DFT results

[r2SCAN+rVV10] α-quartz SiO2(0001), fully dehydroxylated, Si–O–Si bridged, etch step (*O)SiF3 + HCl(g) → *OH + SiClF3(g) (HCl breaking the last Si-O back bond; once the site has reacted with 3 HF), computational cell spanning 1.44 nm² in the surface plane (remark: this method missed its lab check on barriers): intrinsic activation barrier (referenced to the adsorbed reactants) = 1.31 eV, energy of the transition state with respect to the infinitely separated reactants = 1.08 eV, energy barrier for the back reaction from the adsorbed product complex = 1.08 eV, effective barrier (largest energy rise from an earlier to a later state along the pathway, including desorption) = 1.31 eV